[CCSD(T)//ωB97X-D3(BJ)] gas-phase dissociation BMe2(NH2) → BMe2 + NH2 (remark: not checked against measurements): bond dissociation energy at 0 K = 5.81 eV
[CCSD(T)//ωB97X-D3(BJ)] the gas-phase dissociation InMe2(GeH3) → InMe2 + GeH3 (remark: not checked against measurements): bond dissociation energy at 0 K = 2.65 eV
[HSE06] beta-Ga2O3 (space group C2/m), N on O's site next to a vacancy of O, in the lowest form on its migration path (remark: a rival form or path lies close; not checked against measurements): minimum principal component of the elastic dipole tensor, charge state +1, Fermi level at the valence band maximum (positive for expansion) = 2.0 eV, intermediate principal component of the defect elastic dipole in charge state +1, Fermi energy at the valence-band maximum, positive for a defect that expands the host = 5.1 eV, maximum principal elastic dipole, charge +1, EF − E_VBM = 0 (positive for expansion) = 7.2 eV
[ωB97M-V//ωB97X-D3(BJ)] gas-phase ion-pair dissociation e⁻ + CH3CF2CH3 → CH3CFCH3⁺ + F⁻ + e⁻, parent molecule: 2,2-difluoropropane (remark: not checked against measurements): thermochemical onset at 0 K = 8.87 eV
[r2SCAN] amorphous In-Ga-Zn oxide (In:Ga:Zn = 2:1:2), Ga atom (neighbours O at 1.81, 1.84 and 1.84 Å; H at 1.65 Å; nearest metal Zn at 3.12 Å; 1.65 Å from the defect) at an O vacancy holding one H (charge -1; as H on metal; the missing O was bonded to 1 In, 1 Ga and 1 Zn; nearest metals Ga at 1.8 Å, Zn at 2.0 Å, In at 2.5 Å, Zn at 3.0 Å and Zn at 3.3 Å) (remark: not checked against measurements; a learned potential made the glass; it may ionize in a larger cell; metals trap two of the electrons, and in HSE06 such forms are almost never as stable as charge +1; includes a lasting rearrangement of the glass; without the cell's charged background, about 0.2 eV higher per unit of positive charge; with the core hole its sign may differ): initial-state ΔBE(Ga 1s) vs. the Ga mean in the defect-free film = 0.39 eV, Ga 1s BE shift (initial state only, same atom, defective minus pristine) = 0.48 eV
[ωB97M-V//ωB97X-D3(BJ)] gas-phase dissociation Htriaz⁺ (rearranged) → CH3CHNNNHCH(CH3)2 + CH3⁺, parent molecule: 1,3-diisopropyltriazene (remark: not checked against measurements; the ion is at best metastable): E_diss at 0 K = 5.29 eV
[DD-r2SCAN] gallium mononitride, interstitial W, net spin moment: 1 μB for charge +5, 0 μB for charge +4 (remark: an unsure charge correction; such values missed their lab check): reorganisation energy λ for q = +5, starting at the q = +4 equilibrium geometry = 0.69 eV, SHR in charge state +5, from the geometry of charge state +4 = 16, effective vibrational energy ħΩ of the charge +5 state along the +5/+4 configuration coordinate = 38 meV, reorganisation energy λ for q = +4, starting at the q = +5 equilibrium geometry = 0.69 eV, SHR in charge state +4, from the geometry of charge state +5 = 16, effective vibrational energy ħΩ of the charge +4 state along the +5/+4 configuration coordinate = 39 meV
[r2SCAN] titanium(III) nitride (space group Fm-3m), unsupported (100) film with a thickness of 2.96 nm, made, 14 monolayers: geometry-optimised interlayer separation (layers 1 and 2 from the top) = 2.092 Å, geometry-optimised interlayer separation (layers 2 and 3 from the top) = 2.117 Å, geometry-optimised interlayer separation (layers 3 and 4 from the top) = 2.126 Å
[RPBE//rev-vdW-DF2] elementary step BHBr2* + * → BHBr* + Br* on Mo(110) (remark: not checked against measurements): reaction energy at infinite separation of the adsorbed species = -1.11 eV
[HSE06 on r2SCAN+rVV10 geometries] the 180° domain wall on (010) in polar orthorhombic (Pca21) HfO2, with the tetragonal pattern reversed and the polar layers in register, which is locally Pbca, strained across the polar axis by 0% along a and +1.5% along b (remark: not checked against measurements): EDW = -4.8 mJ/m², barrier for the whole domain wall to move one step, with oxygen crossing the cation plane = 283.4 mJ/m²
[r2SCAN+rVV10] CO on α-cristobalite SiO2(101) with 2.4 trimethylsiloxy and 2.4 OH groups per nm², molecular adsorption, coverage 0.61 nm⁻² (remark: not checked against measurements; one of several forms of this termination): ΔE_ads (negative means binding) = -0.28 eV
[CCSD(T)//ωB97X-D3(BJ)] fragmentation of ClF into chlorine and fluorine atoms in the vapor phase (remark: not checked against measurements): bond dissociation energy at 0 K = 2.53 eV
[PBE0-D3(BJ)//ωB97X-D3(BJ)] gaseous TaH2Cl, name: chlorodihydridotantalum (remark: not checked against measurements; a ground state's spin is unsure): adiabatic electron affinity = 1.09 eV, vertical detachment energy of the anion = 1.36 eV
[DD-PBE0 on HSE06 geometries] elemental silicon, Au–H defect pair (Au_Si–H_i), charge 0, spin 1, about Cs symmetry, nucleus: Si with 4 Si at 2.35 to 2.36 Å, 3.77 Å from the atom with the most spin, mean of 2 alike (remark: the ground state is unsure): Voronoi spin population of the atom = 0.039 electrons
[r2SCAN+rVV10 with spin–orbit coupling] nickel atom replacing hafnium in a free-standing 1T-HfS2 monolayer (remark: such values missed their lab check): acceptor ionization energy (0/-) = 0.72 eV, E_CBM - E(0/-) = 0.84 eV, ε(0/-1) − E_vac = -5.92 eV, E(-/2-) - E_VBM = 1.19 eV, E_CBM - E(-/2-) = 0.38 eV, ε(-1/-2) − E_vac = -5.46 eV
[a collision-limit estimate on ωB97M-V//PBE0-D3(BJ)] gas-phase reaction YCp3(CO) → YCp3 + CO (remark: not checked against measurements; at the collision or kT/h limit): upper bound on log10(k∞/s⁻¹) at 200 °C = 13.0, upper bound on log10(k∞/s⁻¹) at 300 °C = 13.1, upper bound on log10(k∞/s⁻¹) at 400 °C = 13.1